ordered Cd$_{0.5}$Hg$_{0.5}$Te (P3m1, #156) was studied in HSE06, where its calculated E$_g$ equals 0.38 eV. PtAgCuAl (Pmmm) (at 6 GPa) was studied in PBEsol, where its calculated E$_g$ equals 0.00 eV. Within PBE+D3(BJ), MoZrPBr (Pmm2, #25) is found to have a calculated E$_g$ of 0.00 eV. elpasolite YNaCs$_2$Br$_6$ (Fm$\bar{3}$m, #225) was studied in r2SCAN+SOC, where its calculated E$_g$ equals 4.61 eV. ZnS (P3m1) (+6.75% shear strain between [1-100] and [11-20]) was studied in HSE06@PBE, where its calculated E$_g$ equals 2.97 eV. Measurements on unstrained ZnS (phase not stated) find a band gap of 3.6 eV (bulk). Bi$_2$Na$_2$S$_3$Se (Imm2, #44) (ε_[010] = -1.2%, uniaxial) was studied in PBE, where its calculated E$_g$ equals 0.75 eV. ordered SnS$_{0.4}$Se$_{0.6}$ (R$\bar{3}$m, #166) was studied in PW91, where its calculated E$_g$ equals 0.00 eV. NbTaO$_5$ (Pmc2$_1$, #26) (-1.5% (010) biaxial strain) was studied in HSE06@PBE, where its calculated E$_g$ equals 4.74 eV. Ti3VO8 (P-4m2) (+1.5% uniaxial strain along [001]) was studied in PBE, where its calculated E$_g$ equals 0.00 eV. ordered Hf$_{0.5}$Zr$_{0.5}$O$_2$ (Pc, #7) (-0.8% (001) biaxial strain) was studied in vdW-DF, where its calculated E$_g$ equals 3.91 eV. SnCd$_2$Pb$_2$Te$_5$ (R3m, #160) (+0.75% (0001) biaxial strain) was studied in r²SCAN, where its calculated E$_g$ equals 0.00 eV. Zn$_2$SnMgO$_4$ (P$\bar{4}$2m, #111) (uniaxial strain ∥ [001]: +1.6%, transverse dimensions constant) was studied in PBE+D3, where its calculated E$_g$ equals 0.71 eV.